{"formula": "AlGa2InP4", "sg": "P3m1", "case": "on the lattice of InGa2AlAs4", "xc": "PET-MAD-S 1.6 (machine-learned potential)", "lowest q = 0 optical phonon frequency ν_opt (minus sign if imaginary) [1/cm]": 56.59}
{"formula": "Cu7Si", "sg": "Fm-3m", "xc": "GFN1-xTB (tight binding)", "lowest q = 0 optical phonon frequency ν_opt (minus sign if imaginary) [1/cm]": 42.65}